When an O vacancy decorated with 2 H atoms in the interfacial region of HfO2 on GaN(0001) (0.8 Å deep in a-HfO2 on Ga-face GaN (0001), interface 1) is calculated with HISS (remark: one site in one model; includes a wider rearrangement of the stack; a lower structure may be missing; not checked against measurements), the −ΔE for the capture of 2 free H atoms, with q = +2 before and after capture is 6.02 eV and the energy gained on binding 2 isolated hydrogen atoms, Fermi level at mid-gap of GaN is 6.02 eV. We ran r2SCAN+rVV10 on an S vacancy decorated with 2 H atoms in the interfacial region of amorphous HfO2 on monolayer MoS2 (1.5 Å from interface 1, on the MoS2 monolayer side) (remark: one site in one model; not checked against measurements) and found that its −ΔE for the capture of 2 free H atoms, with q = -2 before and after capture is 4.77 eV. We ran HSE06 on an O vacancy with added 2 H near the interface of amorphous HfO2 on amorphous InGa3Zn2O8 (0.7 Å into the amorphous InGa3Zn2O8 from interface 1) (remark: one site in one model; a nearby site is lower; a lower state of another sort isn't counted; a lower structure may be missing; the passivant doesn't stay bonded at the defect; includes a wider rearrangement of the stack; not checked against measurements) and found that its total energy gain from adding 2 free H atoms, with the Fermi level at the top of the valence band of amorphous InGa3Zn2O8 is 11.37 eV, its energy released on binding 2 free H atoms, for EF at mid-gap of amorphous InGa3Zn2O8 is 8.51 eV and its passivation energy gain relative to 2 free H atoms (positive = bound), for the Fermi level at EC in a-InGa3Zn2O8 is 5.65 eV. We ran HSE06+D3(BJ) on an O vacancy decorated with 2 H atoms in the interfacial region of amorphous SiO2 on monolayer MoS2 (depth in a-SiO2 = 1.8 Å, relative to interface 1) (remark: one site in one model; includes a wider rearrangement of the stack; not checked against measurements) and found that its binding energy (positive if bound) relative to 2 free H atoms (Fermi level at the VBM of monolayer MoS2) is 5.27 eV.